Calculated properties

trigonal Ni₂AgSn₂ (P3m1) by PET-OMat-S (machine-learned potential) (remark: without LO-TO splitting) => ω_max(Γ) 230 1/cm
orthorhombic Nb₂Ru₅Ir (Pmmm) by PET-OMat-S (machine-learned potential) (remark: without LO-TO splitting) => ω_max(Γ) 193 1/cm